| crystal | space group | system | functional | formation energy [eV/atom] |
|---|---|---|---|---|
| MgB2O4 | Pc | - | r2SCAN+U | -2.78 |
| ZrCr2H2 | I-4 | no spin | GGA-PBE | -0.11 |
| K4V2O7 | P-1 | - | r²SCAN | -2.47 |
| NaY2CuTe4 | #160 | - | r2SCAN+rVV10 | -1.30 |
| Ba3Mn(CN)3 | #176 | - | GGA-PBE | -0.49 |
| NiCu3 | #221 | - | r²SCAN | 0.03 |
| Gd2CuGe6 | C2/m | - | r2SCAN+rVV10 | -0.53 |
| B4P2O11 | #8 | - | r²SCAN | -2.46 |
| CsRb2InF6 | #7 | - | r²SCAN | -2.98 |
| AgNdS2 | P21/c | - | GGA-PBE | -1.31 |
| BaSrPI | #11 | - | r²SCAN | -1.69 |
| Cs2P3 | #69 | - | HSEsol | -0.52 |
| MgMn3Fe8O16 | #6 | - | r2SCAN+U | -1.89 |
| Li2FeO3 | #12 | - | r2SCAN+U | -1.82 |
| LiOsWO6 | P312 | - | r²SCAN | -1.84 |
| ZrFeAs | P-62m | - | r²SCAN | -0.77 |
| PdBi | P213 | - | r²SCAN | -0.13 |
| Ac2Ti2O7 | #36 | - | r²SCAN | -3.64 |
| LiFe3O4 | #1 | - | r2SCAN+U | -1.67 |
| Fe9MoO16 | P3m1 | - | r2SCAN+U | -1.68 |
| ordered Mg0.75Zn0.25S | #31 | - | r2SCANh | -1.51 |
| Li3ScBi2 | I-42d | - | r2SCAN+rVV10 | -0.65 |
| MoHg2P2S2 | #164 | - | r2SCAN+rVV10 | -0.40 |
| LaHfTaO6 | #8 | - | GGA-PBE | -3.29 |